compound	symmetry	system	method	specific surface energy [J/m2]
Nb<sub>2</sub>CSb MAX phase(11-20) surface	P6<sub>3</sub>/mmc	5.0 Å thick film	PET-OMAD-S (machine-learned potential)	2.0